{"formula": "non-crystalline In-Zn oxide of metal composition In:Zn = 5:1", "case": "O atom (bonded to 3 In and 1 Zn at 2.00 to 2.43 Å), non-defective cell, melt-quench realization 4", "xc": "r²SCAN with semicore states", "remark": "such values missed their lab check; a learned potential made the glass", "¹⁷O quadrupole coupling C_Q (eQV_zz/h) [MHz]": 5.56}
{"formula": "non-crystalline In-Ga oxide of metal composition In:Ga = 1:2", "case": "O atom (bonded to 3 Ga; 3.18 Å from the defect) at an O vacancy with one H 2.7 Å away (charge -1; as H on metal; the missing O was bonded to 1 In and 2 Ga; the metals nearest to the vacant site are Ga at 0.8 Å, In at 2.3 Å, Ga at 2.8 Å, Ga at 3.2 Å and Ga at 3.5 Å)", "xc": "HSE06 on r²SCAN geometries", "remark": "such values missed their lab check; a learned potential made the glass; metals trap two of the electrons, and in HSE06 such forms are almost never as stable as charge +1", "¹⁷O quadrupole coupling C_Q (eQV_zz/h) [MHz]": 5.78}
{"formula": "non-crystalline Ga-Zn oxide of metal composition Ga:Zn = 5:1", "case": "O atom (bonded to 2 Ga and 2 Zn; 3.97 Å from the defect) at an O vacancy holding one H (charge +1; as H on metal; the missing O was bonded to 3 Ga; nearest metals Ga at 1.6 Å, Ga at 2.0 Å, Ga at 3.0 Å, Ga at 3.1 Å and Zn at 3.3 Å)", "xc": "r²SCAN", "remark": "such values missed their lab check; a learned potential made the glass; includes a lasting rearrangement of the glass; the sign means little, as η is near 1", "¹⁷O quadrupole coupling C_Q (eQV_zz/h) [MHz]": 2.64, "electric-field-gradient (EFG) asymmetry η": 0.93}
{"formula": "non-crystalline In-Zn oxide of metal composition In:Zn = 2:1", "case": "O atom (bonded to 3 In and 1 Zn at 2.05 to 2.34 Å), non-defective cell, melt-quench realization 8", "xc": "r²SCAN with semicore states", "remark": "such values missed their lab check; a learned potential made the glass", "¹⁷O quadrupole coupling C_Q (eQV_zz/h) [MHz]": -3.50}
{"formula": "amorphous InGaZnO_x (In/Ga/Zn molar ratio 2/1/3)", "case": "O atom (neighbours In at 2.07 Å (which has 5 O), In at 2.12 Å (4 O), In at 2.16 Å (5 O); 2.63 Å from the defect) at interstitial H (charge -1; as H on metal; nearest metals Ga at 1.6 Å, In at 2.1 Å, In at 2.9 Å, Zn at 3.4 Å and Ga at 3.7 Å)", "xc": "HSE06 on r²SCAN geometries", "remark": "such values missed their lab check; a learned potential made the glass; usually not the lowest form at this charge; includes a lasting rearrangement of the glass", "¹⁷O quadrupole coupling C_Q (eQV_zz/h) [MHz]": 5.88, "electric-field-gradient (EFG) asymmetry η": 0.60}
{"formula": "non-crystalline In-Zn oxide of metal composition In:Zn = 1:3", "case": "O atom (bonded to 3 Zn; 2.87 Å from the defect) at interstitial H (charge -1; as a hydroxyl; nearest metals Zn at 2.4 Å, Zn at 2.9 Å, In at 2.9 Å, Zn at 2.9 Å and In at 3.0 Å)", "xc": "LAK on r²SCAN geometries", "remark": "such values missed their lab check; a learned potential made the glass; it may ionize in a larger cell; metals trap two of the electrons, and in HSE06 such forms are almost never as stable as charge +1; includes a lasting rearrangement of the glass", "¹⁷O quadrupole coupling C_Q (eQV_zz/h) [MHz]": 4.12}
{"formula": "amorphous InGaZnO_x (In/Ga/Zn molar ratio 1/4/1)", "case": "O atom (bonded to 1 In and 2 Ga at 1.84 to 2.15 Å), non-defective cell, melt-quench realization 8", "xc": "r²SCAN with semicore states", "remark": "such values missed their lab check; a learned potential made the glass", "¹⁷O quadrupole coupling C_Q (eQV_zz/h) [MHz]": 6.37}
{"formula": "glassy Ga₂O₃", "case": "O atom (bonded to 2 Ga; 3.13 Å from the defect) at an O vacancy holding one H (charge -1; as H on metal; the missing O was bonded to 3 Ga; nearest metals Ga at 1.5 Å, Ga at 1.8 Å, Ga at 2.2 Å, Ga at 3.3 Å and Ga at 3.4 Å)", "xc": "LAK on r²SCAN geometries", "remark": "such values missed their lab check; a learned potential made the glass; metals trap two of the electrons", "¹⁷O quadrupole coupling C_Q (eQV_zz/h) [MHz]": 5.31}
{"formula": "amorphous Ga-Zn oxide (Ga:Zn = 1:5)", "case": "O atom (bonded to 5 Zn at 1.95 to 2.27 Å), defect-free, quenched sample 7", "xc": "r²SCAN with semicore states", "remark": "such values missed their lab check; a learned potential made the glass; the sign means little, as η is near 1", "¹⁷O quadrupole coupling C_Q (eQV_zz/h) [MHz]": -3.19}
{"formula": "glassy In₂O₃", "case": "O atom (bonded to 3 In; 3.28 Å from the defect) at an O vacancy holding two H (charge +2; as one H on metal and a hydroxyl; the missing O was bonded to 3 In; nearest metals In at 2.2 Å, In at 2.3 Å, In at 2.4 Å, In at 3.2 Å and In at 3.2 Å)", "xc": "LAK on r²SCAN geometries", "remark": "such values missed their lab check; a learned potential made the glass", "¹⁷O quadrupole coupling C_Q (eQV_zz/h) [MHz]": 2.64}
{"formula": "amorphous InGaZnO_x (In/Ga/Zn molar ratio 2/3/1)", "case": "O atom (bonded to 3 Ga at 1.81 to 2.11 Å), non-defective cell, melt-quench realization 7", "xc": "LAK on r²SCAN geometries", "remark": "such values missed their lab check; a learned potential made the glass", "¹⁷O quadrupole coupling C_Q (eQV_zz/h) [MHz]": 5.03}
{"formula": "non-crystalline Ga-Zn oxide of metal composition Ga:Zn = 1:2", "case": "O atom (bonded to 2 Ga and 1 Zn; 3.99 Å from the defect) at interstitial H (charge -1; as H on metal; nearest metals Zn at 1.6 Å, Zn at 1.8 Å, Ga at 3.2 Å, Ga at 3.4 Å and Zn at 3.5 Å)", "xc": "LAK on r²SCAN geometries", "remark": "such values missed their lab check; a learned potential made the glass; usually not the lowest form at this charge; includes a lasting rearrangement of the glass", "¹⁷O quadrupole coupling C_Q (eQV_zz/h) [MHz]": 5.79}
{"formula": "non-crystalline In-Ga oxide of metal composition In:Ga = 2:1", "case": "O atom (bonded to 2 In and 2 Ga; 3.29 Å from the defect) at an O vacancy (charge 0; the missing O was bonded to 3 In; nearest metals In at 1.7 Å, In at 2.0 Å, In at 2.2 Å, In at 3.2 Å and In at 3.3 Å)", "xc": "HSE06 on r²SCAN geometries", "remark": "such values missed their lab check; a learned potential made the glass; the sign means little, as η is near 1", "¹⁷O quadrupole coupling C_Q (eQV_zz/h) [MHz]": 4.18}
{"formula": "non-crystalline Ga-Zn oxide of metal composition Ga:Zn = 2:1", "case": "O atom (bonded to 2 Ga and 1 Zn; 3.03 Å from the defect) at interstitial H (charge -1; as H on metal; nearest metals Ga at 1.5 Å, Zn at 2.2 Å, Ga at 2.7 Å, Ga at 3.2 Å and Zn at 3.7 Å)", "xc": "HSE06 on r²SCAN geometries", "remark": "such values missed their lab check; a learned potential made the glass; usually not the lowest form at this charge", "¹⁷O quadrupole coupling C_Q (eQV_zz/h) [MHz]": 4.14}
{"formula": "amorphous InGaZnO_x (In/Ga/Zn molar ratio 3/1/1)", "case": "O atom (bonded to 3 In and 1 Ga; 3.77 Å from the defect) at interstitial H (charge -1; as a hydroxyl; nearest metals Ga at 2.4 Å, In at 2.5 Å, In at 2.6 Å, Ga at 2.9 Å and In at 3.1 Å)", "xc": "HSE06 on r²SCAN geometries", "remark": "such values missed their lab check; a learned potential made the glass; it may ionize in a larger cell; metals trap two of the electrons, and in HSE06 such forms are almost never as stable as charge +1; includes a lasting rearrangement of the glass", "¹⁷O quadrupole coupling C_Q (eQV_zz/h) [MHz]": 2.45}
{"formula": "non-crystalline In-Zn oxide of metal composition In:Zn = 1:5", "case": "O atom (bonded to 5 Zn; 3.41 Å from the defect) at an O vacancy with one H 2.3 Å away (charge -1; as H on metal; the missing O was bonded to 1 In and 4 Zn; the metals nearest to the vacant site are Zn at 1.5 Å, Zn at 1.7 Å, Zn at 2.0 Å, Zn at 2.4 Å and In at 2.4 Å)", "xc": "r²SCAN", "remark": "such values missed their lab check; a learned potential made the glass; it may ionize in a larger cell; metals trap two of the electrons, and in HSE06 such forms are almost never as stable as charge +1", "¹⁷O quadrupole coupling C_Q (eQV_zz/h) [MHz]": -0.93, "electric-field-gradient (EFG) asymmetry η": 0.47}
{"formula": "amorphous In-Ga-Zn oxide (In:Ga:Zn = 1:2:1)", "case": "O atom (bonded to 2 In, 1 Ga and 1 Zn; 2.95 Å from the defect) at an O vacancy holding one H (charge +1; as H on metal; the missing O was bonded to 1 In, 1 Ga and 1 Zn; nearest metals Zn at 2.0 Å, Ga at 2.0 Å, In at 2.9 Å, Ga at 3.1 Å and Ga at 3.2 Å)", "xc": "LAK on r²SCAN geometries", "remark": "such values missed their lab check; a learned potential made the glass", "¹⁷O quadrupole coupling C_Q (eQV_zz/h) [MHz]": 4.37}
{"formula": "amorphous InGaZnO_x (In/Ga/Zn molar ratio 1/1/4)", "case": "O atom (bonded to 2 In and 2 Zn; 3.37 Å from the defect) at an O vacancy holding one H (charge +1; as H on metal; the missing O was bonded to 2 In and 2 Zn; nearest metals In at 1.9 Å, Zn at 2.0 Å, Zn at 2.2 Å, In at 3.0 Å and Ga at 3.0 Å)", "xc": "LAK on r²SCAN geometries", "remark": "such values missed their lab check; a learned potential made the glass", "¹⁷O quadrupole coupling C_Q (eQV_zz/h) [MHz]": 2.24}
{"formula": "non-crystalline In-Ga oxide of metal composition In:Ga = 3:1", "case": "O atom (bonded to 3 In; 1.93 Å from the defect) at interstitial H (charge -1; as a hydroxyl; nearest metals In at 2.4 Å, Ga at 2.6 Å, In at 2.6 Å, In at 2.7 Å and In at 2.8 Å)", "xc": "LAK on r²SCAN geometries", "remark": "such values missed their lab check; a learned potential made the glass; it may ionize in a larger cell; metals trap two of the electrons, and in HSE06 such forms are almost never as stable as charge +1", "¹⁷O quadrupole coupling C_Q (eQV_zz/h) [MHz]": 4.35}
{"formula": "non-crystalline In-Ga oxide of metal composition In:Ga = 1:1", "case": "O atom (bonded to 1 In and 2 Ga at 1.83 to 2.31 Å), non-defective cell, melt-quench realization 8", "xc": "LAK on r²SCAN geometries", "remark": "such values missed their lab check; a learned potential made the glass", "¹⁷O quadrupole coupling C_Q (eQV_zz/h) [MHz]": 3.80}
{"formula": "amorphous InGaZnO_x (In/Ga/Zn molar ratio 3/2/1)", "case": "O atom (bonded to 1 In and 2 Zn at 1.89 to 2.06 Å), non-defective cell, melt-quench realization 3", "xc": "r²SCAN with semicore states", "remark": "such values missed their lab check; a learned potential made the glass", "¹⁷O quadrupole coupling C_Q (eQV_zz/h) [MHz]": 6.30}
{"formula": "amorphous In-Ga oxide (In:Ga = 1:5)", "case": "O atom (bonded to 1 In and 2 Ga; 3.68 Å from the defect) at an O vacancy (charge +2; the missing O was bonded to 3 Ga; nearest metals Ga at 2.1 Å, Ga at 2.3 Å, Ga at 2.7 Å, Ga at 2.7 Å and Ga at 3.8 Å)", "xc": "LAK on r²SCAN geometries", "remark": "such values missed their lab check; a learned potential made the glass", "¹⁷O quadrupole coupling C_Q (eQV_zz/h) [MHz]": -4.08}
{"formula": "amorphous InGaZnO_x (In/Ga/Zn molar ratio 5/1/6)", "case": "O atom (bonded to 1 In, 1 Ga and 1 Zn at 1.82 to 2.10 Å), non-defective cell, melt-quench realization 7", "xc": "r²SCAN with semicore states", "remark": "such values missed their lab check; a learned potential made the glass", "¹⁷O quadrupole coupling C_Q (eQV_zz/h) [MHz]": 4.20}
{"formula": "non-crystalline In-Zn oxide of metal composition In:Zn = 1:2", "case": "O atom (bonded to 4 Zn; 3.17 Å from the defect) at interstitial H (charge +1; as a hydroxyl; nearest metals Zn at 2.5 Å, Zn at 2.6 Å, Zn at 2.6 Å, Zn at 2.7 Å and Zn at 2.9 Å)", "xc": "r²SCAN", "remark": "such values missed their lab check; a learned potential made the glass", "¹⁷O quadrupole coupling C_Q (eQV_zz/h) [MHz]": 2.05, "electric-field-gradient (EFG) asymmetry η": 0.26}
{"formula": "amorphous In-Ga-Zn oxide (In:Ga:Zn = 2:1:2)", "case": "O atom (bonded to 2 Ga and 2 Zn at 1.88 to 2.20 Å), defect-free, quenched sample 7", "xc": "LAK on r²SCAN geometries", "remark": "such values missed their lab check; a learned potential made the glass", "¹⁷O quadrupole coupling C_Q (eQV_zz/h) [MHz]": -3.97}
{"formula": "amorphous In-Ga-Zn oxide (In:Ga:Zn = 10:1:1)", "case": "O atom (bonded to 4 In; 2.70 Å from the defect) at interstitial H (charge -1; as H on metal; nearest metals In at 1.8 Å, In at 2.6 Å, In at 2.9 Å, In at 3.0 Å and In at 3.1 Å)", "xc": "HSE06 on r²SCAN geometries", "remark": "such values missed their lab check; a learned potential made the glass; the structure isn't a minimum in HSE06; usually not the lowest form at this charge", "¹⁷O quadrupole coupling C_Q (eQV_zz/h) [MHz]": 1.20}